Calculated properties

Q: What does r2SCAN+rVV10 give for a rearranged form of amorphous InGaZnO4 with OH, after replacing 5.2 OH per nm² by F (1.16 nm² cell) (remark: one patch of a glass that a learned potential made)?
A: The mean Bader charge before the modification (surface In bonded to 3 F of the added atoms) is 1.98 e, the mean Bader charge after the modification (surface In bonded to 3 F of the added atoms) is 2.07 e, the mean length of the intact back bonds to O before the modification (surface In bonded to 3 F of the added atoms) is 2.211 Å and the mean length of the intact back bonds to O after the modification (surface In bonded to 3 F of the added atoms) is 2.191 Å.

Q: What does r2SCAN+rVV10 give for a rearranged form of amorphous HfO2 with F, after adsorbing 3.3 HF per nm² (1.20 nm² cell) (remark: a rebuilt layer, which a real surface needn't reach; one patch of a glass that a learned potential made)?
A: The mean Bader charge before the modification (lifted surface O bonded to 2 H of the added atoms) is -1.28 e, the mean Bader charge after the modification (lifted surface O bonded to 2 H of the added atoms) is -1.23 e, the mean length of the intact back bonds to Hf before the modification (lifted surface O bonded to 2 H of the added atoms) is 1.955 Å and the mean length of the intact back bonds to Hf after the modification (lifted surface O bonded to 2 H of the added atoms) is 2.198 Å.